{"formula": "Mn5OF11", "sg": "P1, #1", "xc": "r²SCAN+U", "B0 [GPa]": 31}
{"formula": "Al6AuCuY2", "sg": "P4mm, #99", "xc": "r2SCAN", "B0 [GPa]": 96}
{"formula": "GaIr4Y4", "sg": "C2/m, #12", "xc": "r2SCAN", "B0 [GPa]": 124}
{"formula": "Ca4Sr2Ba3", "sg": "C2/m, #12", "xc": "r2SCAN", "B0 [GPa]": 12}
{"formula": "Ca3Pt4Zn4", "sg": "Immm", "xc": "r2SCAN", "B0 [GPa]": 96}
{"formula": "Pt5Pd5Sr2", "sg": "Pmmm, #47", "xc": "r2SCAN", "B0 [GPa]": 150}
{"formula": "CuAg3Se2", "sg": "I4_132, #214", "xc": "r2SCAN", "B0 [GPa]": 49}
{"formula": "Y2CoNiC", "sg": "P4/mmm", "xc": "r2SCAN", "B0 [GPa]": 113}
{"formula": "C10H18N2O6Zn2", "sg": "P2_1/c, #14", "xc": "r²SCAN+rVV10", "B0 [GPa]": 28}
{"formula": "Pb2AlTi5", "sg": "I4/mcm, #140", "xc": "r2SCAN", "B0 [GPa]": 105}
{"formula": "InTiHfC", "sg": "P6_3mc, #186", "xc": "r2SCAN", "B0 [GPa]": 136}
{"formula": "AuAgCa6", "sg": "I4/mmm, #139", "xc": "r2SCAN", "B0 [GPa]": 26}
{"formula": "Gd2MoO6", "sg": "I41/acd", "xc": "r2SCAN", "B0 [GPa]": 120}
{"formula": "ZnCuCa6", "sg": "I4/mmm, #139", "xc": "r2SCAN", "B0 [GPa]": 24}
{"formula": "Cr4FeAgSe8", "sg": "F-43m, #216", "xc": "r2SCAN", "B0 [GPa]": 74}
{"formula": "AgC2S2O6F6 (silver(II) trifluoromethanesulfonate)", "sg": "P-1, #2", "xc": "r²SCAN+rVV10", "B0 [GPa]": 17}